First-principles data

RPBE on rescaled PBEsol geometries run on Ni [Fm-3m], step along [010] on the (100) surface, unreconstructed, one layer high (remark: the same calculation in r2SCAN+rVV10 missed its lab check) finished: ratio of this step's formation energy per unit length to that of the step along [011] = 1.37, line energy of an isolated step (extrapolated from terraces 5.2 to 12.1 Å wide) = 88.4 meV/Å
RPBE on rescaled PBEsol geometries run on NiSi2, A step (close-packed, with a square microfacet) on the (111) surface, fluorite structure, unreconstructed, one layer high (remark: the same calculation in r2SCAN+rVV10 missed its lab check; not converged with the slab's thickness or the k-mesh) finished: step energy ratio β/β_B (per unit length, B = close-packed step with a triangular microfacet) = 2.05